Q: What does HSE06 ΔSCF give for an Al atom (bonded to 4 O at 1.79 to 2.08 Å and 1 H at 1.79 Å; bonded to the added H; 0.3 Å into the amorphous InGaZn4O7 from the interface) at an O vacancy with added 2 H (charge +2; 1.2 Å into the amorphous Al2O3 from the interface) in a stack of amorphous Al2O3 film on amorphous InGaZn4O7 (remark: atoms' shifts narrowly missed their lab check; one small model of the interface; includes a wider rearrangement of the stack; the frozen core made Al's shifts 12% off in test molecules; includes this model's interface dipole)?
A: The E_B − ⟨E_B⟩ for Al 2p (average taken inside the amorphous Al2O3 without the defect) is 0.89 eV.

Task: estimate the PBEsol ΔSCF on r2SCAN geometries result for the O interstitial adjacent to substitutional Al in Si-I (charge +1, atom: Al with 1 O at 1.79 Å and 2 Si at 2.34 Å, part of the defect) (remark: such values missed their lab check, which had only other elements; one k-point can split like atoms by about 0.3 eV; less sure, as charge may have moved towards the hole).
Answer: ΔE_B(Al 2p) relative to Al_Si (q = -1) 2.10 eV

Q: What does HSE06 ΔSCF on r2SCAN geometries give for interstitial C in wurtzite AlN in P63mc (charge +2, atom: Al with 4 N at 1.87 to 2.18 Å, 1 C at 1.92 Å and 3 Al at 2.63 to 2.64 Å, 1.9 Å from the defect) (remark: such values missed their lab check, which had only other elements)?
A: The Al 2p BE shift vs. pristine crystal is 1.11 eV.

Task: estimate the HSE06 ΔSCF result for an Al atom (bonded to 4 O at 1.77 to 1.82 Å; 4.6 Å into the amorphous Al2O3 from the interface) in a stack of amorphous ZrO2 film on amorphous Al2O3 (remark: atoms' shifts narrowly missed their lab check; one small model of the interface; the frozen core made Al's shifts 12% off in test molecules).
Answer: Al 2p binding energy shift relative to the average inside the amorphous Al2O3 0.29 eV

Task: estimate the PBEsol ΔSCF on HSE06 geometries result for an Al atom (bonded to 5 O at 1.76 to 1.97 Å; 1.9 Å from the defect's centre; 2.1 Å into the amorphous Al2O3 from the interface) at an O vacancy (charge 0; 0.2 Å into the amorphous Al2O3 from the interface) in a stack of (001)Si/Al2O3 structure (remark: atoms' shifts narrowly missed their lab check; one small model of the interface; includes a wider rearrangement of the stack; the frozen core made Al's shifts 12% off in test molecules).
Answer: Al 2p core-level shift relative to the same atom in the defect-free structure -0.09 eV, contribution of initial-state effects to the aluminum 2p XPS shift compared with the same atom without the defect -0.01 eV and Al 2p chemical shift due to final-state effects, relative to the same atom in the defect-free system -0.08 eV

Q: What does r2SCAN ΔSCF on HSE06 geometries give for an Al atom (bonded to 5 O at 1.82 to 1.87 Å; 4.0 Å into the amorphous Al2O3 from the interface) in a stack of Al2O3 on cation-terminated In0.5Ga0.5As(001) (remark: atoms' shifts narrowly missed their lab check; one small model of the interface; the alloy is an ordered stand-in; the frozen core made Al's shifts 12% off in test molecules)?
A: The Al 2p binding energy shift relative to the average inside the amorphous Al2O3 is -0.22 eV.

Q: What does PBEsol ΔSCF on r2SCAN geometries give for Al on Hf's site next to F on O's site in monoclinic HfO2 in P21/c (charge 0, on the O site with 3 Hf at 2.04 to 2.14 Å, atom: Al with 5 O at 1.84 to 2.02 Å and 1 F at 2.36 Å, part of the defect) (remark: such values missed their lab check, which had only other elements)?
A: The ΔE_B(Al 2p) relative to Al_Hf (q = -1) is 0.31 eV.

Q: What does LAK ΔSCF on r2SCAN geometries give for an Al atom (bonded to 8 Ti at 2.85 to 3.13 Å and 1 Hf at 3.30 Å; 1.7 Å from the defect's centre; in the electrode's outer plane) at an O vacancy (1.8 Å into the amorphous HfO2 from the electrode's outer plane) in a stack of amorphous HfO2 between Ti3AlC(001) electrodes (remark: atoms' shifts narrowly missed their lab check; one small model of the interface; the stack's own moments are left out; the frozen core made Al's shifts 12% off in test molecules)?
A: The shift in the aluminum 2p binding energy from its average in the interior of the electrode in the structure without the defect is 0.30 eV.